DFT results

| formula | space group | case | theory | harmonic wavenumber (64-site cell, one k-point) [cm-1] |
|---|---|---|---|---|
| diamond cubic Si | Fd-3m | C on Si's site next to interstitial N, charge -1, Cs symmetry, local vibrational mode: the highest of 5, an asymmetric Si-N-Si stretch | RPBE at r2SCAN's lattice | 1211 |